Calculated properties

[ωB97M-V/SMD//B3LYP-D4 with no outer waters] [Cd(C₆H₅O₇)(OH)(H₂O)]²⁻(aq), roughly trigonal bipyramidal, singlet, ligand bound by 1 alcohol OH and 2 carboxyl O, protonated at coordinated alcohol O; ligand, in any protonation state: citrate: WBI_min(Cd–O_carboxyl) = 0.09, largest Wiberg bond index between Cd and a carboxyl O of the ligand = 0.12, Wiberg bond order from Cd to the ligand's alcohol OH = 0.09, Wiberg bond order of the Cd–hydroxide bond = 0.30, cadmium–water Wiberg bond order (WBO) = 0.06